DFT results

ordered Zr0.5Ti0.5SSe (P-3m1, trigonal) by DFT-r2SCAN (remark: doubtful: it includes the strain energy of another functional's geometry) -> formation energy per atom -1.47 eV per atom
Sr2TiRuO6 (P4/mmm, tetragonal), +3% uniaxial strain along [100] by DFT (LDA) -> density of states within about 0.2 eV of the Fermi energy 0.362 states/eV per atom
2H-WSSe, +1% biaxial strain in the (0001) plane by GFN1-xTB (tight binding) (remark: doubtful: it relaxed to a cell whose proportions differ from the given one's by over 8%) -> lowest zone-center optical phonon frequency (negative if imaginary) 22.74 cm⁻¹
TaWN2 (Pmm2), +1% biaxial strain in the (010) plane by DFT-r2SCAN -> density of states within about 0.2 eV of the Fermi energy 0.386 states/eV per atom, mean magnitude of the group velocity on the Fermi surface 5.120 10⁵ m/s, strain energy per atom 5.352 meV per atom, direction-averaged in-plane stress σip (positive for tension) 8.231 GPa
Hf2Zr3VN6 (C2, monoclinic) by DFT-PBEsol -> density of states within about 0.4 eV of the Fermi energy 0.384 states/eV per atom
As2Te3, sheet by DFT-PBE -> ionization energy 4.79 eV
BaAl4 (I4/mmm), at 2 GPa by DFT-PBEsol -> density of states within about 0.2 eV of the Fermi energy 0.263 states/eV per atom
TiSn3O8 (Immm, orthorhombic), -3% uniaxial strain along [100] by rigid-ion Morse (force field) -> lowest zone-center optical phonon frequency (negative if imaginary) 136.7 cm⁻¹
BaLi2S2 (P-3m1, trigonal) by DFT-PBEsol -> volume 22.3 Å³ per atom
Tl2PbSnI6 (P4/mmm, tetragonal) by PBEsol+D3(BJ) (remark: doubtful: it includes the strain energy of another functional's geometry) -> formation energy per atom -0.80 eV per atom
alpha-CsCl (Pm-3m), +1.5% biaxial strain in the (111) plane, other dimensions held by DFT-PBE -> strain energy per atom 1.161 meV per atom, direction-averaged in-plane stress σip (positive for tension) 0.441 GPa
Li4MoFe3P4 (Amm2, orthorhombic), -3% biaxial strain in the (100) plane by DFT (LDA) -> magnetic moment per atom 0.17 μ_B/atom
TaNb2WC2 (P3m1, trigonal), -1% biaxial strain in the (0001) plane by DFT-PBE -> volume 13.5 Å³ per atom
SrCaNi5Zn5 (Cmm2, orthorhombic), -3% uniaxial strain along [100] by TPSS -> volume 15.0 Å³ per atom
ordered Mg0.25Zn0.75O (P3m1, trigonal) by SevenNet-0 (machine-learned potential) -> volume 12.4 Å³ per atom
GeSi5 (P3m1, trigonal), +2.25% biaxial strain in the (0001) plane, other dimensions held by GFN1-xTB (tight binding) -> lowest zone-center optical phonon frequency (negative if imaginary) 74.87 cm⁻¹
LaAs (Fm-3m), on the lattice of LaSb by PET-OMat-S (machine-learned potential) -> Voigt–Reuss–Hill shear modulus 24.58 GPa, E_VRH 57.44 GPa, C11 57.38 GPa, C12 14.61 GPa, C44 26.97 GPa
ScBiAl2O6 (R3) by DFT-PBE -> average electron effective mass 0.64 mₑ
Fe3CoPt4Ni4 (Pmm2) by DFT-PBE -> unit-cell parameter a 3.725 Å, b 3.761 Å, c-axis lattice parameter 11.07 Å, density 13.29 g/cm3, average nearest-neighbor distance ⟨dNN⟩ 2.572 Å, smallest first-neighbour distance of iron 2.497 Å
LiAlTi2O6 (P4/mmm, tetragonal) by DFT-r2SCAN -> calculated band gap Eg 1.40 eV
germanium monoselenide (GeSe) (P63mc, hexagonal) by rev-vdW-DF2 -> ΔE relative to the B1 phase 153.0 meV per atom
MgCdZnO3 (Cm, monoclinic), +1.5% shear strain between [010] and [001] by DFT-PBEsol -> calculated band gap Eg 0.81 eV
TlGaSeTe (P4/mbm, tetragonal) by HSE06@PBE -> calculated band gap Eg 0.96 eV
YIn2N3 (C2/c, monoclinic), -4.5% biaxial strain in the (001) plane by DFT-r2SCAN -> unit-cell parameter a 5.486 Å, b 9.674 Å, c-axis lattice parameter 5.914 Å, density 7.995 g/cm3, average nearest-neighbor distance ⟨dNN⟩ 2.280 Å, smallest first-neighbour distance of yttrium 2.326 Å